DFT results

The recoil ejection of F from the surface of Si(110) with an on-top H monolayer (one per top Si) in which F replaces H at an areal density of 0.8 nm⁻² (7.016 eV primary knock-on atom F in the topmost position, 1 F–Si bond to the slab, directed along the normal toward vacuum, 1.25 nm² cell, 0 K, one simulation) was studied in r2SCAN molecular dynamics, where its instantaneous restoring force experienced by F at time 6.61 fs equals 3.54 eV/Å, its instantaneous restoring force experienced by F at time 14.26 fs equals 2.96 eV/Å, its instantaneous restoring force experienced by F at time 23.14 fs equals 2.29 eV/Å, its instantaneous restoring force experienced by F at time 33.64 fs equals 1.35 eV/Å, its instantaneous restoring force experienced by F at time 45.64 fs equals 0.76 eV/Å and its instantaneous restoring force experienced by F at time 60.64 fs equals 0.43 eV/Å.